First-principles data

1. Au3Y7 [P6_3mc, hexagonal]: r²SCAN total magnetic moment per atom 0.21 Bohr magnetons per atom
2. La2Ni2O5 [C2/c]: r2SCAN+U bulk modulus B 136 GPa
3. K3VSe4 [I-42m]: r2SCAN+rVV10 V/N 38.8 Å^3/atom
4. CdZn3S4 [P-43m], bands: hse06, direction: fastest, kelvin: 300, field: 100, length: 50: ensemble Monte Carlo (on r2SCAN's valleys corrected by HSE06) peak electron drift velocity 1.92 10⁷ cm/s, field strength at which the electron drift velocity rises to 90% of its maximum 55 kV/cm, electron peak-velocity field 70 kV/cm, drop in electron drift velocity from its peak to its value at twice the peak field 35 %, electron drift velocity at 100 kV/cm 1.60 10⁷ cm/s, average electron energy at 100 kV/cm 0.907 eV
5. CdHgTe2(11-20) [R3m, rhombohedral]: r²SCAN (remark: on (11−20), next to Hg and Te) activation barrier Ea for dissociative adsorption of H2(g) calculated with the r2SCAN functional 1.262 eV, E_ads(dissociated H2, adjacent fragments, r2SCAN) 1.01 eV, r²SCAN transition state energy for dissociative chemisorption of H2 1.26 eV
6. TiCdLi2O4 [I-42m, tetragonal]: HSE06 calculated E_gap 4.54 eV
7. Zr2N [P42/mnm]: PBEsol shear modulus G 83 GPa, E-modulus 218 GPa
8. lithium thioindate [R-3m, rhombohedral]: r2SCAN+rVV10 density 4.16 g cm⁻³, E_compound − E_competing phases 11 meV/atom, cohesive energy Ec 3.71 eV per atom; vs measured: LiInS2 (orthorhombic, Pna21): density = 3.54 g/cm³
9. Sc5Te4 [I4/m], no spin: r²SCAN formation energy per atom -1.14 eV per atom
10. TaTi2C2 [C2/c, monoclinic]: LDA formation energy per atom -0.78 eV per atom
11. Ru63Cu [Fmm2]: PBEsol bulk modulus B 345 GPa
12. AlMg2AgTe4 [I-42m, tetragonal]: HSE06+D3 V/N 30.6 Å^3/atom
13. Mg31MnO32 [Pm-3m]: r2SCAN0 V/N 9.2 Å^3/atom
14. Sc2SiS [Cmcm]: HSE06 density 3.51 g cm⁻³, E_compound − E_competing phases 4 meV/atom
15. Ru5TaSc4(111) [P4/mmm, tetragonal]: r²SCAN electron work function 4.02 eV
16. W3V3B8 [Pmm2, orthorhombic]: r²SCAN density 10.33 g cm⁻³, E_compound − E_competing phases 22 meV/atom, cohesive energy Ec 6.87 eV per atom, D(EF) 0.32 per eV per atom
17. Rh3Zn2Ga [Cmmm], (010) surface: RPA, on RPBE's structures H adsorption energy (RPA) -0.62 eV
18. silver metasilicate(021) [P2_12_12_1, orthorhombic]: r²SCAN (remark: may be polar) surface energy 0.87 J m⁻²
19. Nb2W3Mo4 [I4/mmm], (103) surface: r²SCAN electron work function 3.98 eV
20. LuScRu2 [Fm-3m], (110) surface: PBEsol surface energy 1.97 J m⁻²
21. BeHgS2 [I-42d, tetragonal]: r2SCAN+rVV10 elongation of the equilibrium crystal habit 1, Wulff shape flatness 1.05, percentage of total facet area from the dominant form in the equilibrium morphology 66 %, mean surface energy of the equilibrium morphology 0.57 J m⁻², formation energy at a particle size of 5 nm -0.609 eV per atom, equilibrium crystal shape (ECS) sphericity Ψ 0.906
22. cubic barium titanate: HSE06 calculated E_gap 3.24 eV; vs measured: band gap = 3.41 eV (thermal gap from high-temperature equilibrium conductivity (above 600 C), conductivity minimum vs PO2)
23. Sn4AgCs3 [Pmmn, orthorhombic]: r2SCAN+rVV10 calculated direct band gap 1.15 eV
24. IST [Immm, orthorhombic]: RPBE (remark: on (103)) RPBE electric double-layer capacitance 14.4 μF/cm², potential of zero charge (RPBE) -0.53 V
25. Ga4CdCu15 [P4/mmm, tetragonal]: r²SCAN density 8.99 g cm⁻³, E_compound − E_competing phases 27 meV/atom, cohesive energy Ec 3.60 eV per atom, D(EF) 0.29 per eV per atom
26. ReLa2O5 [I4/m, tetragonal]: r2SCAN (on a learned potential's structures, which DFT didn't relax again where its forces were small, with any size correction from that potential's own relaxations) diffusion barrier of interstitial hydrogen along the most favourable path 0.304 eV
27. Ga3Pt8La3 [Immm, orthorhombic]: r2SCAN+rVV10 total magnetic moment per atom 0.00 Bohr magnetons per atom
28. Pt3RhSi8 [Pm-3m, cubic]: r²SCAN density 8.07 g cm⁻³, E_compound − E_competing phases 38 meV/atom, cohesive energy Ec 5.45 eV per atom, D(EF) 0.16 per eV per atom
29. W2PbO8 [P2/c, monoclinic]: HSE06 formation energy per atom -1.68 eV per atom
30. SnPd5P [P4/mmm, tetragonal]: r²SCAN total magnetic moment per atom 0.00 Bohr magnetons per atom
31. double perovskite calcium orthotellurate: r2SCAN+rVV10 density 4.44 g cm⁻³, E_compound − E_competing phases -75 meV/atom, cohesive energy Ec 5.31 eV per atom
32. Al5C3N [P6_3/mmc, hexagonal]: r²SCAN optical dielectric constant 6.52, min ω_opt(Γ) 91 1/cm, highest phonon frequency at Γ with the non-analytical term correction 893 1/cm